Crystal	Symmetry	Method	Formation energy [eV per atom]
Rb2Au2TiS4	P4_2/mcm	r2SCAN+rVV10	-1.1
La4Br5Cl	C2/m	r2SCAN+rVV10	-1.9
Ce5Mg41	I4/m	DFT-r2SCAN	-0.1
Hf3Co2Zn3	P-62m	DFT-r2SCAN	-0.3
Li3PrBi2	P-3m1	DFT-r2SCAN	-0.8
Y2Ni3ZnSi4	P-4m2	DFT-r2SCAN	-0.8
Rb2GaWF6	Fm-3m	r2SCAN+U	-2.5
AlCrGeO6	P42nm	r2SCAN+U	-2.2
Ag2Br13	P-1	r2SCAN+rVV10	-0.1
RbPuGe2Br8	P-1	r2SCAN+rVV10	-1.2
AgGa2Te3I	Cm	r2SCAN+rVV10	-0.4
Sc8Fe2Ag	Imm2	DFT-r2SCAN	0.0